First-principles data

Within AM05, Ge3Si13 (Cm) (-2% uniaxial strain along [100]) is found to have a hole mass (harmonic mean over directions) of 0.195 m_e. orthorhombic In2Ba2O5 (-2.25% uniaxial strain along [100]) was studied in DFT (PBEsol), where its longest distance from O to its first shell of neighbours equals 2.171 Å and its mean transverse strain equals 0.909 %. NbSi3C2Ge2 (No. 38) was studied in PET-OMat-S (machine-learned potential) (remark: doubtful: it relaxed to a cell whose proportions differ from the given one's by over 8%), where its formation energy equals 0.31 eV per atom. An atomically thin sheet of Mo2S3Te (-1.5% biaxial strain in its plane) was studied in HSE06@PBE, where its ionization energy equals 5.44 eV.